Simulation summary

r2SCAN ΔSCF on r2SCAN+rVV10 geometries run on bare Mo(110), C atom (in C2H6N; bonded to 3 H and N; one of 4 alike) of reacted Sn(NMe2)4 (split into C4H12N2Sn (on Mo) and 2 × C2H6N (on Mo)), coverage 0.89 per nm² (remark: not checked against measurements; other products may be lower) finished: ΔBE(C 1s) relative to C bound to 3 H and N in TDMASn vapor after adding the pre-adsorption work function φ = -0.89 eV, initial-state component of the C 1s chemical shift with respect to carbon bonded to 3 H and one N in gaseous tetrakis(dimethylamino)tin, after adding the work function of the surface before adsorption = 1.59 eV, final-state (screening) part of the C 1s shift (relative to C bonded to 3 H and N in gaseous Sn(NMe2)4, after adding the adsorbate-free surface's work function) = -2.48 eV
PBEsol ΔSCF on r2SCAN+rVV10 geometries run on amorphous SiO2 with 4.1 Si-CH3 per nm², C atom (in C2H4O2; bonded to 2 O and C, and to C of the surface) of reacted acetic acid (turned into C3H7O2 (with CH3 from the slab, on Si)), coverage 0.69 per nm² (remark: not checked against measurements; one small patch, and a learned potential made the glass; other products may be lower) finished: ΔBE(C 1s) vs. C bonded to 2 O and C in AcOH(g) = -2.38 eV
RPBE ΔSCF on r2SCAN+rVV10 geometries run on clean TiN(100) surface, C atom (bonded to 2 H, C and Ru; one of 2 alike) of intact adsorbed tricarbonyl(2,3-dimethylbutadiene)ruthenium, at a coverage of 0.86/nm² (remark: not checked against measurements; the hole is probably overscreened in this small cell; a charge-transfer final state, so the main line may lie higher) finished: core-level C 1s binding-energy shift (relative to C bonded to 2 H, C and Ru in gaseous Ru(dmbd)(CO)3, after adding the adsorbate-free surface's work function) = -2.76 eV
r2SCAN ΔSCF on r2SCAN+rVV10 geometries run on clean NiAl(110) surface, C atom (bonded to O and Co, and to Ni of the surface) of intact adsorbed Co(CO)3(NO), at a coverage of 1.08/nm² (remark: not checked against measurements) finished: C 1s CLS with the bare substrate's work function added, vs. gaseous Co(CO)₃(NO) (C site bonded to O and Co) = -3.30 eV, initial-state part of the C 1s shift (relative to C bonded to O and Co in gaseous Co(CO)3(NO), after adding the adsorbate-free surface's work function) = -0.19 eV, final-state (screening) part of the C 1s shift (relative to C bonded to O and Co in gaseous Co(CO)3(NO), after adding the adsorbate-free surface's work function) = -3.11 eV
r2SCAN ΔSCF on r2SCAN+rVV10 geometries run on Si(100)-(2×1):H,OH with one of each on every dimer and all OH along the same edge of the row, C atom (in C3H9Si; bonded to 3 H and Si; one of 3 alike) of the adsorbed product of the step O-H* + SiMe3(NMe2) → O-SiMe3* + HNMe2, at a coverage of 0.85/nm² (remark: not checked against measurements; the product may have lower forms) finished: C 1s core-level shift relative to C bonded to 3 H and one Si in gas-phase SiMe3(NMe2) = -1.10 eV, C 1s core-electron binding-energy shift excluding final-state relaxation, relative to C coordinated by 3 H and Si in gas-phase SiMe₃(NMe₂) = 0.09 eV, final-state (relaxation) part of the C 1s binding-energy shift vs C bound to 3 H and one Si in gaseous (dimethylamino)trimethylsilane = -1.19 eV
r2SCAN ΔSCF on r2SCAN+rVV10 geometries run on bare W(110), C atom (bonded to 2 O and C, and to W of the surface) of intact adsorbed acetic acid, coverage 0.88 per nm² (remark: not checked against measurements; at best metastable, as a reacted form is lower) finished: binding-energy shift ΔEB of the C 1s level from that of C bound to 2 O and one C in gaseous AcOH after addition of the adsorbate-free surface's work function φ = -3.85 eV, initial-state component of the C 1s binding-energy shift with respect to C bonded to 2 O and another C in the free AcOH molecule (vacuum-referenced by adding the adsorbate-free surface's work function) = 0.10 eV, ΔBE_final-state(C 1s) relative to C bonded to 2 O and C in AcOH(g) after adding Φ of the adsorbate-free surface = -3.95 eV
r2SCAN ΔSCF on r2SCAN+rVV10 geometries run on clean Si-Co-Si trilayer-terminated CoSi₂(111), C atom (bonded to H, O and 2 C) of intact adsorbed iPrOH, at a coverage of 0.91/nm² (remark: not checked against measurements) finished: core-level C 1s binding-energy shift (relative to C bonded to H, O and 2 C in gaseous iPrOH, after adding the adsorbate-free surface's work function) = -0.10 eV, initial-state part of the C 1s shift (relative to C bonded to H, O and 2 C in gaseous iPrOH, after adding the adsorbate-free surface's work function) = 2.28 eV, final-state (screening) part of the C 1s shift (relative to C bonded to H, O and 2 C in gaseous iPrOH, after adding the adsorbate-free surface's work function) = -2.38 eV
PBEsol ΔSCF on r2SCAN+rVV10 geometries run on adsorbate-free Rh (111) facet, C atom (bonded to 3 H and N, and to Rh of the surface) of intact adsorbed Ta(NMe2)5, at a coverage of 1.01/nm² (remark: not checked against measurements; at best metastable, as a reacted form is lower) finished: ΔEB(C 1s) relative to C bound to 3 H and N in PDMAT vapor, vacuum-referenced by adding the adsorbate-free surface's work function = -0.44 eV
r2SCAN ΔSCF on r2SCAN+rVV10 geometries run on adsorbate-free Ru (0001) facet, C atom (bonded to 2 H, C and S) of intact adsorbed BuSH, at a coverage of 0.99/nm² (remark: not checked against measurements; at best metastable, as a reacted form is lower) finished: core-level C 1s binding-energy shift (relative to C bonded to 2 H, C and S in gaseous BuSH, after adding the adsorbate-free surface's work function) = -1.30 eV, initial-state part of the C 1s shift (relative to C bonded to 2 H, C and S in gaseous BuSH, after adding the adsorbate-free surface's work function) = 1.48 eV, final-state (screening) part of the C 1s shift (relative to C bonded to 2 H, C and S in gaseous BuSH, after adding the adsorbate-free surface's work function) = -2.78 eV
PBEsol ΔSCF on r2SCAN+rVV10 geometries run on bare Co(0001), C atom (in C2H5S; bonded to 3 H and C) of the adsorbed product of the step EtSH → SEt* + H* (EtSH dissociates at a bond to H), coverage 1.19 per nm² (remark: not checked against measurements; the product may have lower forms; the hole is probably overscreened in this small cell) finished: core-level C 1s binding-energy shift (relative to C bonded to 3 H and C in gaseous EtSH, after adding the adsorbate-free surface's work function) = -1.05 eV
r2SCAN ΔSCF on r2SCAN+rVV10 geometries run on TiO₂(001) (anatase, hydroxylated, terminal OH at 4.7 nm⁻²), C atom (in C4H12N2Ti; bonded to 3 H and N; one of 4 alike) of the adsorbed product of the step O-H* + O-Ti(NMe2)3* → (O)2Ti(NMe2)2* + HNMe2 (earlier: Ti(NMe2)4 binds at O-H and loses NMe2 as HNMe2), at a coverage of 0.78/nm² (remark: not checked against measurements; the real surface's full reconstruction is left out; the product may have lower forms) finished: ΔEB(C 1s) relative to C bound to 3 H and N in TDMAT vapor = 0.09 eV, initial-state part of the C 1s shift (relative to C bonded to 3 H and N in gaseous Ti(NMe2)4) = 1.09 eV, final-state (screening) part of the C 1s shift (relative to C bonded to 3 H and N in gaseous Ti(NMe2)4) = -1.00 eV
HSE06 ΔSCF on r2SCAN geometries run on 4H-silicon carbide, O–H defect pair (Oᵢ–Hᵢ), 4H polytype, charge -1, atom: C with 1 O at 1.41 Å and 3 Si at 1.85 to 1.86 Å, 1.4 Å from the defect (remark: such values missed their lab check) finished: C 1s core-level shift relative to the same site in the perfect crystal = 0.61 eV, ΔEB(C 1s) relative to the perfect-crystal C site average = 0.64 eV
r2SCAN ΔSCF on r2SCAN+rVV10 geometries run on hydroxylated monoclinic HfO₂ (1̄11) facet with 2.3 terminal OH and 2.3 μ-OH groups per nm², C atom (in C2H5Zn; bonded to 3 H and C) of the adsorbed product of the step O-H* + ZnEt2 → O-ZnEt* + C2H6, at a coverage of 0.76/nm² (remark: not checked against measurements; the product may have lower forms) finished: core-level C 1s binding-energy shift (relative to C bonded to 3 H and C in gaseous ZnEt2) = -0.92 eV, initial-state part of the C 1s shift (relative to C bonded to 3 H and C in gaseous ZnEt2) = 0.30 eV, final-state (screening) part of the C 1s shift (relative to C bonded to 3 H and C in gaseous ZnEt2) = -1.22 eV
PBEsol ΔSCF on r2SCAN+rVV10 geometries run on hydroxylated α-Al₂O₃ (0001) facet with bridge-bonded OH at a surface concentration of 15.3/nm², C atom (in a molecule with no bond to the surface; bonded to 2 H, O and C) of intact adsorbed EtOH, at a coverage of 0.73/nm² (remark: not checked against measurements) finished: core-level C 1s binding-energy shift (relative to C bonded to 2 H, O and C in gaseous EtOH) = -1.16 eV
r2SCAN ΔSCF on r2SCAN+rVV10 geometries run on β-Si3N4(0001) with 6.0 NH2 and 6.0 NH per nm², C atom (in C12H30HfN3; bonded to 3 H and C; one of 6 alike) of the adsorbed product of the step N-H* + Hf(NEt2)4 → N-Hf(NEt2)3* + HNEt2, coverage 0.67 per nm² (remark: not checked against measurements; the product may have lower forms) finished: core-level C 1s binding-energy shift (relative to C bonded to 3 H and C in gaseous Hf(NEt2)4) = -1.12 eV, initial-state part of the C 1s shift (relative to C bonded to 3 H and C in gaseous Hf(NEt2)4) = -0.48 eV, final-state (screening) part of the C 1s shift (relative to C bonded to 3 H and C in gaseous Hf(NEt2)4) = -0.64 eV
RPBE ΔSCF on r2SCAN+rVV10 geometries run on clean RuAl(110) surface, C atom (bonded to H and 2 C, and to 2 Ru of the surface) of intact adsorbed Ru(EtCp)2, at a coverage of 1.00/nm² (remark: not checked against measurements; partly dissociated, with a bond stretched by over 18%; at best metastable, as a reacted form is lower) finished: C 1s core-level shift (CLS), vacuum-aligned by adding the adsorbate-free surface's work function, referenced to C bonded to H, 2 C and Ru in an isolated Ru(EtCp)2 molecule (heavy-neighbour distances 1.43, 1.43 and 2.18 Å) = -0.59 eV